| Crystal | Space group | System | Method | Remark | Substitutional energy [eV] |
|---|---|---|---|---|---|
| hexagonal close-packed Ru | - | substitutional Pt dopant, 1 of 36 replaced | SevenNet-0 (machine-learned potential) | - | 0.05 |
| SrAlSnH | P3m1 | Si incorporated on the Sn sublattice, 1 of 9 replaced | r²SCAN | - | 0.21 |
| HfNi2Si2 | I4/mmm | Ga incorporated on the Si sublattice, 1 of 10 replaced | PBEsol | - | 1.03 |
| ordered Hf0.5Zr0.5S1.5Se0.5 | P3m1 | As incorporated on the S sublattice (site 1 of 3), 1 of 12 replaced | PBE+D3(BJ) | - | 2.74 |
| NbVO5 | Cm | Sn incorporated on the Nb sublattice, 1 of 4 replaced | PBEsol | - | 5.92 |
| LaIrSi3 | I4mm | Pt incorporated on the Ir sublattice, 1 of 5 replaced | PET-OMat-S (machine-learned potential) | - | -0.05 |
| ordered Sn0.5Ge0.5O | P4/nmm | N incorporated on the O sublattice (next to 4 Sn), 1 of 16 replaced | LDA | doubtful: it includes the strain energy of another functional's geometry | 3.79 |
| ordered In0.375Al0.625P | Cm | Hg incorporated on the Al sublattice (site 4 of 5), 1 of 10 replaced | r²SCAN | doubtful: it includes the strain energy of another functional's geometry | 2.58 |
| Mg2LaTaO6 | R-3 | Y incorporated on the La sublattice, 1 of 4 replaced | PBEsol | - | -0.46 |
| ordered InP0.5As0.5 | P3m1 | Sn incorporated on the In sublattice (next to 3 As and 1 P), 1 of 18 replaced | PBE | doubtful | 0.62 |
| LuTaO4 | P2/c | Ir substituting for Ta, 1 in 4 | PBE | - | 8.84 |
| rock salt ZrC | - | Hf incorporated on the Zr sublattice, 1 of 16 replaced | LDA | doubtful: it includes the strain energy of another functional's geometry | -0.13 |